| Formula | Symmetry | System | Functional | Remark | Result |
|---|---|---|---|---|---|
| YTiGe | I4/mmm | (100) surface, 6.0 Å film | PBEsol | - | work function 3.64 eV |
| tetragonal Y5NiSe4 | #87 | - | PBEsol | - | V/N 22.8 Å3/atom |
| trigonal Sn2WMoS8 | #156 | - | B1WC | - | theoretical largest energy gap near the Fermi level 0.609 eV; theoretical energy of the lowest unoccupied state relative to the highest occupied state 0.609 eV |
| hexagonal ScZr3In3 | #176 | - | PBEsol | without LO-TO splitting | highest-frequency Γ mode without LO–TO splitting 200 cm-1 |
| In2Ga4PAs5 | P3m1 | neutral Ga vacancy (site 4 of 4), 36-atom cell, from the pure elements | PBEsol | - | defect formation enthalpy ΔH_f 2.01 eV |
| tetragonal ThNI | #129 | two-dimensional crystal, 1L | HSE06+D3(BJ) | - | theoretical band gap E_g 3.87 eV |
| BaSrPbF6 | Imm2 | - | r²SCAN | - | electron effective mass 0.90 m₀ |
| rhombohedral LaSc3O6 | #146 | v_La^0 center, supercell of 40 atoms | r²SCAN+D3(BJ) | - | total spin magnetic moment of the cell 3 μB; maximum local spin moment 0.696 μB |
| monoclinic CsBC4N4 | #15 | Cd_B center, 1 out of 4 | r²SCAN+D3(BJ) | - | total spin magnetic moment of the cell 1 μB; maximum local spin moment 0.112 μB |
| triclinic Ge8S3Se5 | #1 | Ge_i^0 center, 32 atoms per supercell, pure elements as reference | LDA | doubtful: it includes the strain energy of another functional's geometry | defect formation enthalpy ΔH_f 1.46 eV |
| BaAg3In | - | (100)-cut slab, ca. 8 Å thick, outermost silver exchanged for gold | PBEsol | - | work function 3.64 eV |
| orthorhombic NbNi2 | #63 | (100) facet, 7.8 Å thick film | r²SCAN | - | work function 5.13 eV |
| orthorhombic Pd8Zn2As | #71 | - | r²SCAN | - | D(E) averaged from about 0.4 eV below to about 0.4 eV above E_F 0.417 states/eV per atom |
| trigonal MgYAlGe2 | #156 | - | PET-OMat-S (machine-learned potential) | - | V/N 22.1 Å3/atom |
| Hf3Zn2In | - | (101)-cut slab, thickness ≈ 12 Å, indexed as {301} in the underlying tetragonal cell | PBEsol | - | work function 4.07 eV |
| orthorhombic Al4As3Sb | #24 | S_Sb center, 1 out of 4 | vdW-DF2 | - | theoretical largest energy gap near the Fermi level 1.054 eV; theoretical energy of the lowest unoccupied state relative to the highest occupied state 0.000 eV |
| monoclinic AlGa7Ge4O20 | #3 | - | HSE06 | doubtful: it includes the strain energy of another functional's geometry | Ga2GeO5–Al2GeO5 mixing energy (Pnnm endmembers as reference) 1.867 meV/atom |
| monoclinic KCu3Se2 | #12 | Mg_Cu center (9-fold site), 1 out of 18 | PET-OMat-S (machine-learned potential) | - | substitution energy E_sub -1.16 eV |
| Ir2Pd2Co3NiSi4 | Fmm2 | - | r²SCAN | - | enthalpy of formation -0.44 eV/atom |
| tetragonal CoPt2 | #141 | (110) facet, 8.0 Å thick film | PBEsol | - | D(E) averaged from about 0.2 eV below to about 0.2 eV above E_F 1.296 states/eV per atom; spin polarization ratio near the Fermi energy -48.03 %; maximum local spin moment 2.122 μB |
| L12-ordered Au3Cu | - | Sc_Au center, 1 out of 24 | PBEsol | - | substitution energy E_sub -1.92 eV |
| orthorhombic AuCu2Zn | #25 | (110) facet, 8.7 Å thick film | MACE-MPA-0 (machine-learned potential) | - | surface energy per unit area 0.84 J/m^2 |
| Li2CaAg2As2 | R-3m | - | GAM | - | D(E) averaged from about 0.2 eV below to about 0.2 eV above E_F 0.111 states/eV per atom |
| Ag2Cu3 | - | (101)-cut slab, ca. 8 Å thick, outermost silver exchanged for titanium | vdW-DF-cx | - | work function 3.78 eV |